DFT results

In2Y2S (space group R-3m, rhombohedral), +2% biaxial strain in the (0001) plane, other dimensions held; PBEsol; softest optical mode frequency at q = 0 (negative if unstable): 44.73 1/cm